Calculated properties

We ran LDA on In3B5N8 [P3m1] and found that its electronic DOS in a window of about ±0.4 eV centered on the Fermi energy is 0.251 states/eV per atom.
When cubic tricesium antimonide is calculated with PBE, the effective mass of electrons is 0.17 m_e.
When Mg4ZrN4 [P-43m] is calculated with PBEsol, the effective mass of electrons is 0.39 m_e.
When ordered Sn1.5Ge0.5C [Cmc2_1] is calculated with PW91, the electronic DOS in a window of about ±0.4 eV centered on the Fermi energy is 0.277 states/eV per atom.
We ran PBE on Fe3CoB4 [Pm] (+3% axial strain along [010] at fixed cross-section) (remark: doubtful) and found that its energy relative to the unstrained structure is 9.445 meV per atom.
We ran PET-OMAD-S (machine-learned potential) on Ta4BC [P4/nbm] and found that its Voigt–Reuss–Hill shear modulus is 146.2 GPa, its Young's modulus E in the Hill approximation is 368.8 GPa, its maximum phonon frequency at Γ (simulation cell) is 574.3 cm⁻¹, its energy relative to the ordered I422 structure is -1.326 meV per atom, its ν_VRH is 0.261 and its longitudinal wave velocity of the polycrystalline aggregate is 5.336 km/s.
Experiment gives GaP (F-43m) a smallest direct gap of 2.8 eV. We ran LDA on zinc-blende GaP [F-43m] and found that its theoretical lowest direct bandgap is 1.371 eV.
When Sr2ZrNbO6 [P4/mmm] is calculated with r²SCAN, the unit cell dimension a is 4.093 Å, the c lattice constant is 8.200 Å, the theoretical density is 5.503 g/cm3, the average nearest-neighbour interatomic distance is 2.202 Å, the min. O–1NN distance is 2.007 Å and the longest center-to-vertex distance in the O coordination polyhedron is 2.093 Å.